Simulation summary

compound; system; method; remark; result
dissociation of adsorbed O2 into 2 adsorbed O on Ru(0001) precovered with 1.3 hexafluoroacetylacetonate per nm²; 1.59 nm² cell, hfac: hexafluoroacetylacetonate; harmonic transition-state theory on rev-vdW-DF2; "this method missed its lab check on clean surfaces' barriers; an adsorbed state may be short-lived; it may split as it lands; no saddle was found on the path"; "log10 of the forward rate constant in s⁻¹ at 200 °C 12.9; log10 of the forward rate constant in s⁻¹ at 300 °C 13.0; log10 of the forward rate constant in s⁻¹ at 400 °C 13.1"
the reaction CH3CH2I* → C2H5* + I* on Mo(110) precovered with 3.6 PF3 per nm²; 1.12 nm² cell; harmonic transition-state theory on optB88-vdW//rev-vdW-DF2; "the same calculation in rev-vdW-DF2 missed its lab check on clean surfaces' barriers; further bonds break past the saddle"; "log10 of the forward rate constant in s⁻¹ at 200 °C 12.0; log10 of the forward rate constant in s⁻¹ at 300 °C 12.1; log10 of the forward rate constant in s⁻¹ at 400 °C 12.2; log10 kb (s⁻¹ per site, unit coverages) at 300 °C -4.1"
surface reaction O3_ads → O2_ads + O_ads on Rh(211) with 2.8 × 10¹⁴ cm⁻² of preadsorbed CH2CHCH2; slab cell with a surface area of 1.07 nm²; harmonic transition-state theory on rev-vdW-DF2; "this method missed its lab check on clean surfaces' barriers; an adsorbed state may be short-lived; it may split as it lands; the layer rearranges into a higher form than its reference, and a lower one may exist; no saddle, as the path falls straight to the products"; "log10 of the forward rate constant in s⁻¹ at 200 °C 13.0; log10 of the forward rate constant in s⁻¹ at 300 °C 13.1; log10 of the forward rate constant in s⁻¹ at 400 °C 13.1"
surface reaction HCOOH(ads) + F(ads) → HCOO(ads) + HF(ads) on Ir(100); -; harmonic transition-state theory on RPBE//rev-vdW-DF2; a lower minimum lies just before the saddle; "log10(kf/s⁻¹) at 200 °C, per site at unit coverages 9.0; log10(kf/s⁻¹) at 300 °C, per site at unit coverages 9.3; log10(kf/s⁻¹) at 400 °C, per site at unit coverages 9.5"